We ran DFT (LDA) on a freestanding sheet of CdI2-type HfSe2 (4-layer) and found that its computed band gap is 0.3 eV. Experimentally, bulk HfSe2 (P-3m1) has a band gap of 1.13 eV.

When the (100) surface of HfNi2Si2 in I4/mmm (9.3 Å film) is calculated with WC, the computed band gap is 0.0 eV.

When GeC3 in P-4m2 is calculated with GFN1-xTB (tight binding), the computed band gap is 3.2 eV.

We ran WC on a (110) slab of TiFe (~12 Å thick) and found that its computed band gap is 0.0 eV.

When In3Al2P3As2 in R3m is calculated with DFT-PBEsol, the computed band gap is 0.7 eV.

When a (110)-oriented cubic LiI surface (slab thickness = 8.4 Å) is calculated with HSE06@PBE, the computed band gap is 4.6 eV. Measurements on bulk LiI (NaCl structure, Fm-3m) find a band gap of 6.1 eV.

We ran PBE0 on KYF4 in R-3m, No. 166 and found that its computed band gap is 10.0 eV.

We ran DFT-r2SCAN on a (010)-oriented InGaAlSb3 surface in Cm, No. 8 (slab thickness = 19.9 Å) and found that its computed band gap is 0.8 eV.